Crystal	System	Method	Remark	Result
Zn₂SnO₄ (P₄₁₂₂) with 6.25% of the Zn sites occupied by Ga (1.5×10²¹ cm⁻³)	neutral dopant in a periodic supercell, site coordinated by 6 O, undoped r2SCAN lattice parameters, site symmetry 2, without SOC	LAK on r2SCAN geometries	not checked against measurements; another form is close in energy, and other methods may prefer it	shift of the valence band edge on doping (aligned at the host's cores) -0.085 eV; spectral weight kept by the valence band edge 92 %; share of the valence band edge on Ga 0.2 %; shift of the conduction band edge on doping (aligned at the host's cores) -0.122 eV; spectral weight kept by the conduction band edge 99 %; share of the conduction band edge on Ga 2.6 %
bulk BAs (F-43m) in which Sn substitutes for 3.12% of the B (N_Sn = 1.1×10²¹ cm⁻³)	neutral dopants in a periodic supercell, undoped r2SCAN lattice parameters, without SOC	LAK on r2SCAN geometries	not checked against measurements	shift of the valence band edge on doping (aligned at the host's cores) 0.012 eV; spectral weight kept by the valence band edge 96 %; share of the valence band edge on Sn 3.4 %; shift of the conduction band edge on doping (aligned at the host's cores) -0.115 eV; spectral weight kept by the conduction band edge 96 %; share of the conduction band edge on Sn 5.2 %
2H-WS2 (P63/mmc) with Cl on 6.25% of the S sites (2.3×10²¹ cm⁻³)	bulk layered crystal, periodic array of neutral dopants, at the undoped r2SCAN+rVV10 lattice, site symmetry 3m, no spin-orbit coupling	LAK on r2SCAN+rVV10 geometries	not checked against measurements; another form is close in energy, and other methods may prefer it; its carriers are neither clearly free nor bound	shift of the valence band edge on doping (aligned at the host's cores) -0.078 eV; spectral weight kept by the valence band edge 97 %; share of the valence band edge on Cl 0.5 %; spin splitting of the valence band edge (minority minus majority) 0.049 eV; shift of the conduction band edge on doping (aligned at the host's cores) -0.224 eV; spectral weight kept by the conduction band edge 76 %
substitutionally W-doped MgZnO₂ (Pmc21, 6.25% of Mg sites, 1.3×10²¹ cm⁻³)	ordered alloy, periodic neutral dopants, undoped r2SCAN lattice parameters, site sym. m, w/o SOC	HSE06 on r2SCAN geometries	not checked against measurements; another form is close in energy, and other methods may prefer it	shift of the valence band edge on doping (aligned at the host's cores) -0.041 eV; spectral weight kept by the valence band edge 87 %; share of the valence band edge on W 0.1 %; spin splitting of the valence band edge (minority minus majority) 0.005 eV
rutile GeO₂ (P42/mnm) doped with Hf on 4.17% of the Ge sites (1.5×10²¹ cm⁻³)	neutral dopants in a periodic supercell, undoped r2SCAN lattice parameters, without SOC	LAK on r2SCAN geometries	not checked against measurements	shift of the valence band edge on doping (aligned at the host's cores) -0.012 eV; spectral weight kept by the valence band edge 99 %; share of the valence band edge on Hf 0.1 %; shift of the conduction band edge on doping (aligned at the host's cores) 0.210 eV; spectral weight kept by the conduction band edge 94 %; share of the conduction band edge on Hf 0.6 %
2H-WS₂ (P63/mmc) with 6.25% of the S atoms replaced by Sb (2.3×10²¹ cm⁻³)	bulk layered material, ordered neutral dopants, lattice constants fixed at pristine r2SCAN+rVV10 values, SOC neglected	LAK on r2SCAN+rVV10 geometries	not checked against measurements; its carriers are neither clearly free nor bound	shift of the valence band edge on doping (aligned at the host's cores) 0.194 eV; spectral weight kept by the valence band edge 92 %; share of the valence band edge on Sb 5.1 %; spin splitting of the valence band edge (minority minus majority) 0.061 eV; shift of the conduction band edge on doping (aligned at the host's cores) 0.017 eV; spectral weight kept by the conduction band edge 91 %
AlN (P63mc) with Y on 2.78% of the Al sites (1.3×10²¹ cm⁻³)	periodic array of neutral dopants, at the undoped r2SCAN lattice, no spin-orbit coupling	TASK on r2SCAN geometries	not checked against measurements	shift of the valence band edge on doping (aligned at the host's cores) -0.047 eV; spectral weight kept by the valence band edge 95 %; share of the valence band edge on Y 2.8 %; shift of the conduction band edge on doping (aligned at the host's cores) -0.042 eV; spectral weight kept by the conduction band edge 96 %; share of the conduction band edge on Y 2.9 %
AlSb (F-43m) at a substitutional Zn doping level of 5.4×10²⁰ cm⁻³ (Al-site dopant fraction x = 3.12%)	periodically arranged neutral impurities, cell dimensions from r2SCAN+rVV10 for the undoped crystal, no spin-orbit interaction	TASK on r2SCAN geometries	not checked against measurements	shift of the valence band edge on doping (aligned at the host's cores) 0.100 eV; spectral weight kept by the valence band edge 96 %; share of the valence band edge on Zn 1.7 %; shift of the conduction band edge on doping (aligned at the host's cores) 0.056 eV; spectral weight kept by the conduction band edge 99 %; share of the conduction band edge on Zn 0.8 %